Simulation summary

compound; system; method; result
the second intermediate in the aqueous cleavage of the Si-N bond of Si(NHSiH3)2(OH)-NHSiH3 (a cluster model of silicon nitride) by OH⁻ with N(CH3)4⁺; "3 further explicit waters, etchant at 1 mol/L, its parts already together, associative path; at this point: adduct"; B3LYP-D4/C-PCM; d(Si–N) for the bond to the leaving group 2.049 Å
initial intermediate in the rupture of the Si-N bond of Si(NHSiH3)3-NH2, a molecular model of silicon nitride, by the OH⁻ anion in water; "3 further explicit waters, etchant at 1 mol/L, associative path; at this point: adduct"; B3LYP-D4/C-PCM; "d(Si–N) for the bond to the leaving group 1.784 Å; silicon–oxygen distance in the new bond 1.864 Å; angle θ between the newly formed bond and the bond to the leaving group (LG) 89 degrees"
third transition state in the aqueous cleavage of the Si-N bond of SiF3-N(SiH3)2 (a cluster model of silicon nitride) by HF with H3PO4; "3 further explicit waters, etchant at 1 mol/L, its parts already together, associative path; at this point: Si-O forms"; B3LYP-D4/C-PCM; "d(Si–N) for the bond to the leaving group 1.942 Å; magnitude of the imaginary frequency ν‡ 48 cm-1; interatomic distance r(Si-O) for the developing bond 2.988 Å; angle between the forming bond and the leaving-group bond 94 degrees"
intermediate in the aqueous cleavage of the Si-N bond of Si(NH2)-NH at a corner of the cage Si4(NH)6, whose other corners bear H (a cluster model of silicon nitride) by acid hydrolysis with H3O⁺; "3 further explicit waters, etchant at 1 mol/L, associative path; at this point: adduct"; B3LYP-D4/C-PCM; "d(Si–N) for the bond to the leaving group 2.036 Å; silicon–oxygen distance in the new bond 1.948 Å; angle θ between the newly formed bond and the bond to the leaving group (LG) 177 degrees"
fourth transition state in the aqueous cleavage of the Si-N bond of Si(NH2)3-N(CH3)2 (a cluster model of SiCN) by water (helped by H3PO4); "3 further explicit waters, etchant at 1 mol/L, associative path; at this point: Si-O breaks"; B3LYP-D4/C-PCM; "d(Si–N) for the bond to the leaving group 1.966 Å; magnitude of the imaginary frequency ν‡ 106 cm-1"
second intermediate (INT2) in Si-N bond cleavage by HF2⁻(aq) in silicon nitride represented by the cluster Si(NH2)2F-NH2; "3 further explicit waters, etchant at 1 mol/L, associative path; at this point: adduct"; B3LYP-D4/C-PCM; d(Si–N) for the bond to the leaving group 1.879 Å
fifth transition state in the aqueous cleavage of the Si-N bond of Si(NH2)2F-NH2 (a cluster model of silicon nitride) by acid hydrolysis with H3O⁺; "3 further explicit waters, etchant at 1 mol/L, associative path; at this point: 3 H transfers"; B3LYP-D4/C-PCM; "d(Si–N) for the bond to the leaving group 1.970 Å; magnitude of the imaginary frequency ν‡ 364 cm-1"
third transition state in the aqueous cleavage of the Si-N bond of Si(OH)3-NH2 (a cluster model of silicon nitride) by F⁻; "1 further explicit water, etchant at 1 mol/L, associative path; at this point: H transfer"; B3LYP-D4/C-PCM; "d(Si–N) for the bond to the leaving group 1.996 Å; magnitude of the imaginary frequency ν‡ 431 cm-1"